crystal & symmetry & system & method & remark & work function φ [eV] \\
\hline
trigonal In6 Mg1 Sn2(10-10) slab & P-3m1 & 9.0 Å thick & HSE06 & - & 3.99 \\
rhombohedral In5 Sn1(10-10) slab & R32 & 8.2 Å thick & PBEsol & - & 3.95 \\
Al4 Ir1 Ni2 Rh1 & - & thin film exposing the (11-20) face, ~8 Å thick ({110} of the parent cubic lattice) & HSE06 & - & 4.94 \\
monoclinic Se3 Ta2(110) slab & P21/m & 11.9 Å thick & GAM & - & 3.41 \\
orthorhombic Cu1 Te1 Y2(001) slab & Cmcm & 8.7 Å thick & r2SCAN & - & 3.17 \\
CaZn2GaAl & I-4m2 & (100) surface, 6.1 Å film & r2SCAN & - & 3.79 \\
tetragonal Mn2 V1 Zn1(110) slab & P4/mmm & 8.2 Å thick & r2SCAN & doubtful & 4.59 \\
orthorhombic Ge1 La1 Pt2(100) slab & Pnma & 11.4 Å thick & r²SCAN+SOC & - & 4.64 \\
orthorhombic Pd1 Sc1 Si1(001) slab & Pnma & 11.2 Å thick & PBEsol & - & 3.49 \\
cubic Cu1 Ga1 Hf1 Sc1(110) slab & F-43m & 4.6 Å thick & PBEsol & - & 3.61 \\
tetragonal AmOCl (americium oxychloride) & P4/nmm & (100) facet, 3.9 Å thick & PBEsol & doubtful & 4.69 \\
hexagonal N1 Sc2 Sn1(10-10) slab & P63/mmc & 14.1 Å thick & HSE06 & - & 3.30 \\